Calculated properties

Formula & Space group & Case & Functional & Remark & Result \\
\hline
bare Cu(111) slab & - & Zr atom (bonded to 4 N, and to Cu of the surface) of intact adsorbed Zr(NMe2)4, coverage 0.67 per nm² & r²SCAN on r²SCAN+rVV10 geometries & - & net Bader charge of the zirconium atom in the ground state 2.27 e; Bader charge of Zr with the core hole (hole charge included) 2.08 e; number of electrons gained by the adsorbate on core-hole formation from Bader analysis, which overestimates the charge transfer 0.75 \\
ferroelectric TaLiO₃ & - & Li-site Co, with the pure elements as reservoirs & HSE06 & a hybrid suits this metal reservoir poorly; not checked against measurements & defect formation energy of the 0 charge state for E_F at the valence band edge 2.77 eV \\
bulk ZnSe (F-43m) in which 3.12% of the zinc sites are occupied by aluminum (impurity density 6.9×10²⁰ cm⁻³) & - & periodic array of neutral dopants, at the undoped r2SCAN lattice, no spin-orbit coupling & HSE06 on r²SCAN geometries & this method missed its lab check & theoretical bandgap shift upon doping, measured between the host-like band edges -0.063 eV \\
polar orthorhombic (Pca21) ZrO2 with Gd on 12.5% of the cation sites and compensating vacancies on 3.12% of the O sites & - & clamped to the polar phase's (001) plane at 0% biaxial strain, in its own lowest orientation, one quasi-random Zr28Gd4O62 cell & HSE06 on r²SCAN+rVV10 geometries & not checked against measurements; a more distorted form of the stress-free polar phase is lower; 4f levels left out & energy of the highest filled state with respect to the polar Pca2_1 film's, with the anions as the alignment reference 0.00 eV; conduction band minimum relative to that of the polar Pca21 film (aligned at the anions) 0.00 eV \\
deposition reaction W(C₆H₆)₂ + 2 SiHCl₃ + 2 H₂ → WSi₂ + 2 C₆H₆ + 6 HCl (solid WSi₂, all other species gaseous) & - & - & CCSD(T) with measured sublimation enthalpies and rev-vdW-DF2's formation energy of the solid & - & ΔH_298K for the reaction 1.03 eV \\
hexagonal La2O3 & P-3m1 & Al on La's site & r²SCAN with HSE06 band edges & r2SCAN misplaces the host's 4f levels; the host's gap may be too narrow; the carriers probably lie mostly on the host's atoms & (−1/0) defect level above the top of the valence band 4.74 eV; (−1/0) defect level below the bottom of the conduction band 0.55 eV \\
(110)-stacked superlattice of perovskite-structured BaTiO₃ and BaSnO₃ & - & 1 and 1 cation planes in turn, stress-free, space group P4mm, pseudocubic axes a ≤ b & LDA & not checked against measurements & lattice parameter a 3.998 angstrom; b-axis lattice constant 3.998 angstrom; lattice constant c 4.068 angstrom; cell volume divided by the number of formula units 65.01 Å3; mean angle subtended at a shared anion by adjacent octahedral cations 176.6 ° \\
Ge & - & complex of substitutional S and substitutional C, net spin 1 μB at charge +1 and 0 μB at charge 0 & HSE06 + one-dimensional multiphonon theory & such values missed their lab check badly, and real capture can be far faster & direct multiphonon hole capture cross-section at room temperature, charge state 0 6.4e-15 cm²; direct multiphonon hole capture cross-section at 150 K, charge state 0 3.8e-15 cm²; direct multiphonon hole capture cross-section at 450 K, charge state 0 8.3e-15 cm²; direct multiphonon rate coefficient for hole capture at room temperature into the defect with initial charge q = 0 1.2e-07 cm³/s; thermal activation energy of σ_p near 300 K, hole capture by the defect in charge state 0 0.02 eV \\